LiSnS$_2$ (space group R$\bar{3}$m), (10$\bar{1}$0) face, 6.5 Å film
functional: PBEsol
N(E) within ~0.2 eV of E$_F$: 0.211 states/eV per atom

Nb$_4$AuAlC$_2$ (space group P$\bar{6}$m2), (11$\bar{2}$0) face, 6.2 Å film
functional: r²SCAN
remark: doubtful: the cells may differ in a second way, such as a distortion that only some of them made, so their differences needn't come from the stated change
N(E) within ~0.2 eV of E$_F$: 0.501 states/eV per atom

ZrAl2Si (space group I4/mmm)
functional: vdW-DF-C09
N(E) within ~0.2 eV of E$_F$: 0.428 states/eV per atom
mean Fermi velocity ⟨v$_F$⟩: 5.049 10⁵ m/s

BaSrCuGe, (11$\bar{2}$0)-oriented slab, about 9 Å thick (on the ordered crystal's own axes), with Ca for the outermost Ba
functional: PBEsol
N(E) within ~0.2 eV of E$_F$: 0.696 states/eV per atom

Sr$_2$Ni$_3$ (space group P$\bar{3}$m1), (11$\bar{2}$0) face, 8.1 Å film
functional: AM05
N(E) within ~0.2 eV of E$_F$: 1.142 states/eV per atom

Ba$_6$CaMg (space group I4/mmm), (100) face, 9.5 Å film
functional: HSE12s
N(E) within ~0.2 eV of E$_F$: 1.425 states/eV per atom

V$_3$Mo$_2$ (space group R$\bar{3}$m)
functional: HISS
N(E) within ~0.2 eV of E$_F$: 0.648 states/eV per atom

Ba$_4$Sr$_4$Ca$_5$ (space group I4/m), (101) face, 11.0 Å film
functional: SOGGA
N(E) within ~0.2 eV of E$_F$: 1.565 states/eV per atom

Hf$_3$Zr$_2$Mn (space group Cmmm), (100) face, 9.7 Å film
functional: r²SCAN
N(E) within ~0.2 eV of E$_F$: 1.198 states/eV per atom

SrAg5In (space group I-4m2)
functional: vdW-DF-C09
N(E) within ~0.2 eV of E$_F$: 0.364 states/eV per atom

TiNi3Al4 (space group I4/mmm)
functional: r²SCAN
N(E) within ~0.2 eV of E$_F$: 0.469 states/eV per atom
degree of spin polarisation around E$_F$: -7.02 %
largest local magnetic moment (spin contribution): 0.745 μ_B

RuFeIr4 (space group Pmmm)
functional: TASK
N(E) within ~0.2 eV of E$_F$: 0.871 states/eV per atom
degree of spin polarisation around E$_F$: -5.38 %
largest local magnetic moment (spin contribution): 3.209 μ_B

BaAg$_2$GaSn (space group P4/nmm), (100) face, 7.1 Å film
functional: HSE06
remark: doubtful
N(E) within ~0.2 eV of E$_F$: 0.383 states/eV per atom

NbW$_2$Ge$_2$Si$_4$ (space group I4mm), (110) face, 4.6 Å film
functional: r²SCAN
N(E) within ~0.2 eV of E$_F$: 0.532 states/eV per atom

Lu$_2$BiO$_2$ (space group I4/mmm), (101) face, 3.6 Å film
functional: r2SCAN+D3(BJ)-ATM
N(E) within ~0.2 eV of E$_F$: 0.319 states/eV per atom

YHf$_2$N$_3$ (space group P$\bar{3}$m1), (11$\bar{2}$0) face, 4.9 Å film
functional: r²SCAN
N(E) within ~0.2 eV of E$_F$: 0.552 states/eV per atom

TaB$_2$ (space group I4$_1$/amd), (110) face, 11.2 Å film
functional: HSE06
N(E) within ~0.2 eV of E$_F$: 0.200 states/eV per atom

VMo$_4$GeSi$_2$ (space group I4/mcm), (101) face, 4.3 Å film
functional: HSE06
N(E) within ~0.2 eV of E$_F$: 0.406 states/eV per atom

Pd$_5$AgSn$_3$ (space group P6$_3$/mcm), (10$\bar{1}$0) face, 13.7 Å film
functional: HSE06
remark: doubtful
N(E) within ~0.2 eV of E$_F$: 0.295 states/eV per atom

Zr$_2$VC (space group P6$_3$/mmc), (10$\bar{1}$0) face, 11.1 Å film
functional: r²SCAN
remark: doubtful
N(E) within ~0.2 eV of E$_F$: 0.566 states/eV per atom
degree of spin polarisation around E$_F$: -4.35 %

Ni$_4$Al (space group I4/m), (001) face, 5.3 Å film
functional: PBEsol
N(E) within ~0.2 eV of E$_F$: 1.611 states/eV per atom

Ti3N (space group R-3c), (10-10) surface, 5.9 Å film
functional: r²SCAN
N(E) within ~0.2 eV of E$_F$: 1.018 states/eV per atom

LaZn$_2$GaAl (space group Imm2)
functional: r2SCAN+SOC
N(E) within ~0.2 eV of E$_F$: 0.273 states/eV per atom

HfTa$_2$Ge$_2$ (space group P4/mbm), (100) face, 10.4 Å film
functional: vdW-DF3-opt2
N(E) within ~0.2 eV of E$_F$: 0.722 states/eV per atom

NiWP$_2$ (space group P6$_3$/mmc), (10$\bar{1}$0) face, 14.4 Å film
functional: HSE06
N(E) within ~0.2 eV of E$_F$: 0.333 states/eV per atom

YPdZn (space group P$\bar{6}$2m), (10$\bar{1}$0) face, 12.5 Å film
functional: PBEsol
N(E) within ~0.2 eV of E$_F$: 0.757 states/eV per atom

La$_3$Bi$_2$Se, (10$\bar{1}$0)-oriented slab, about 12 Å thick (on the ordered crystal's own axes), with Sb for the outermost Bi
functional: r²SCAN
N(E) within ~0.2 eV of E$_F$: 0.628 states/eV per atom

Ti$_3$Ir$_2$Zn$_3$ (space group P$\bar{6}$2m)
functional: r²SCAN
N(E) within ~0.2 eV of E$_F$: 0.565 states/eV per atom

Ta$_3$Mo$_5$ (space group I4mm)
functional: r2SCAN+SOC
N(E) within ~0.2 eV of E$_F$: 0.467 states/eV per atom

Ru$_2$Rh$_2$NiAl$_5$ (space group P4mm), (110) face, 6.3 Å film
functional: GAM
N(E) within ~0.2 eV of E$_F$: 0.555 states/eV per atom

Ta$_5$W$_4$Pt (space group P4/mmm), (110) face, 9.1 Å film
functional: r²SCAN
N(E) within ~0.2 eV of E$_F$: 0.669 states/eV per atom

Hf$_5$Se$_6$Te$_4$ (space group Cm), two-dimensional structure, 1 layer
functional: rVV10
N(E) within ~0.2 eV of E$_F$: 0.170 states/eV per atom